DFT results

r²SCAN predicts that the (010) face of Ba<sub>3</sub>LaO<sub>4</sub> (space group C2/m) (3.8 Å thick) has a specific surface energy of 0.50 J m⁻².